Calculated properties

Calculations on the reaction RuO4 → RuO3* + O* on Mo(110) with a (2×1) overlayer of 0.5 ML O in threefold hollow sites (surface cell area 1.12 nm²) with RPBE//r2SCAN+rVV10 (remark: r2SCAN+rVV10 missed its lab check on barriers; a higher saddle may lie on the way; includes a rearrangement of the surface; other bonds change too; the adsorbed molecule has a nearly broken bond) yield an Ea from the adsorbed state of 0.35 eV.
With HSE06-D3(BJ)//r2SCAN+rVV10, we obtain for the reaction SiHCl3(g) → SiCl3* + H* (dissociative adsorption) at two neighbouring top atoms (bare C and bare C) on otherwise H-covered 4H-SiC(000-1) (0.98 nm² supercell) (remark: r2SCAN+rVV10 missed its lab check on barriers; a barrierless path may exist; a spin crossing wasn't calculated) an activation barrier from the adsorbed state of 0.05 eV, a TS energy vs. separated reactants of -0.55 eV, a reverse activation energy of 4.31 eV and an overall reaction barrier, maximum energy rise from any state to a subsequent state of 0.05 eV.